At the RPBE level, the (001) facet of GeAsSe (Pnna, No. 52) shows a H adsorption energy (RPBE) of 1.38 eV.
According to RPBE, the (10-10) facet of Nb3Te4 (P6_3/m, No. 176) has a H adsorption energy (RPBE) of -0.87 eV, a N adsorption energy (RPBE) of -1.67 eV and a RPBE adsorption energy difference E_ads(H) − E_ads(N) of 0.792 eV.